solid Mg(C6H8B)2 (C6H8B has SMILES CB1C=C[CH-]C=C1), molecular crystal, space group P21/c, 2 formula units per primitive cell
functional: rev-vdW-DF2
average length of the Mg–B bonds: 2.427 Å
average length of the Mg–C bonds: 2.409 Å
minimum intermolecular C–H distance: 2.59 Å
nearest H–H distance between neighbouring molecules: 2.37 Å
nearest C–C distance between neighbouring molecules: 3.60 Å

an N vacancy near the interface of Si2N2O on Si(001), 3.3 Å into the amorphous Si2N2O from interface 1, at a site bonded to 3 Si, Fermi level at the VBM of Si, against N2 molecules
functional: HISS
remark: one site in one model; not checked against measurements
formation energy of the defect with charge q = +1: 4.11 eV
formation energy of the defect with charge q = 0: 4.85 eV
formation energy of the defect with charge q = -1: 6.23 eV

O vacancy near the interface of SiO2 on Si0.5Ge0.5(001) strained to Si, 5.7 Å into the amorphous SiO2 from interface 1, total charge +1, reaction: Si-H-Si → Si-Si + H on a nearby anion
functional: HSE06 + transition-state theory with a kT/h prefactor
remark: one path at one site in one model; not checked against measurements
lg(k_f/s⁻¹), ZPE-corrected, at 125 °C: -17.5
lg(k_f/s⁻¹), ZPE-corrected, at 400 °C: -4.8

(Li, Si) co-doped layered hexagonal GaN with 12.5% Li and 25% Si on the cation sites, layers held flat, σ = 0, single SQS configuration, Ga30Si12Li6N48
functional: r2SCAN+rVV10
V/N_cation: 20.78 Å3
lattice parameter ratio c/a: 1.348